Calculated properties

Compound  Space group  Case  Method  Remark  Total magnetic moment per atom [μB per atom]  measured
trigonal MnFe2  No. 164  (0001) face, 7.1 Å thick  GGA-PBEsol  doubtful  1.1  -
Heusler MnCo2Si  No. 225  -  GGA-PBEsol  -  1.2  saturation moment per atom = 1.23 μB (L2_1 Heusler)
orthorhombic SrNiO2  No. 63  (001) face, 7.4 Å thick  HSE  -  0.2  -
monoclinic ordered Na2NiAl0.5Ga0.5F7  No. 12  -  GGA-PBEsol  not the ground state  0.2  -
A-type Ce2O3  -  (0001) face, 17.8 Å thick  GGA-PBEsol  -  0.4  -
NiFe  -  (001) film, about 8 Å thick ({311} on the underlying cubic axes), with Mn for the outermost Fe  LDA (VWN)  -  1.8  -
face-centered cubic Co  -  -  GGA-PBE  -  1.6  saturation moment per atom = 1.751 μB (fcc, extrapolated from measurements above the hcp-fcc transformation)
orthorhombic Fe3Ni  No. 65  (010) face, 5.8 Å thick  optB86b-vdW  -  2.2  -
hexagonal GdCl3  -  (0001) face, 8.1 Å thick  GGA-PBEsol  -  1.8  -
cubic CoNiSi  No. 216  (110) face, 9.5 Å thick  GGA-PBEsol  -  0.5  -
hexagonal close-packed Ni  -  (0001) face, 12.1 Å thick  DFT-LDA  -  0.6  -
cubic Mn6ZnGaN2  No. 225  -  DFT-LDA  doubtful  0.6  -
tetragonal MnCo2Pd  No. 99  (110) face, 5.8 Å thick  GGA-PBE  -  2.0  -
TiRuO4  -  (010)-oriented film, ~13 Å thick ({110} of the parent tetragonal lattice), outermost O replaced by S  GGA-PBEsol  -  0.1  -
trigonal MnFe2Ni9  No. 164  (0001) face, 18.2 Å thick  GGA-PBEsol  -  1.2  -
CdMnBrCl3  -  ultrathin sheet  GGA-PBEsol  -  0.8  -